First-principles data

At the LAK on r2SCAN geometries level, an O atom (bonded to 1 In, 1 Ga and 1 Zn; 2.72 Å from the defect) at interstitial H (charge -1; as a hydroxyl; nearest metals Ga at 2.3 Å, In at 2.4 Å, In at 2.4 Å, Zn at 2.5 Å and Ga at 2.5 Å) in a-InGaZnO (In:Ga:Zn = 2:2:1) (remark: such values missed their lab check; a learned potential made the glass; it may ionize in a larger cell; metals trap two of the electrons, and in HSE06 such forms are almost never as stable as charge +1; the sign means little, as η is near 1) shows a C_Q(¹⁷O) of 2.93 MHz.